Calculated properties

formula	case	functional	remark	band position with Morse anharmonic correction [cm-1]
NH₂/NH-terminated β-Si₃N₄(0001) (6.0 NH₂ nm⁻², 6.0 NH nm⁻²)	band of the antisymmetric N-H stretch of weakly hydrogen-bonded NH2 bonded to Si (one mode per cell) at the reacting site after the step N-H* + HfCp(NMe2)3 → N-Hf(C5H5)(NMe2)2* + HNMe2, in-plane cell area of 1.5 nm²	r2SCAN+rVV10	such values missed their lab check in r2SCAN+rVV10; the product may have lower forms; rough for a hydrogen-bonded group	3439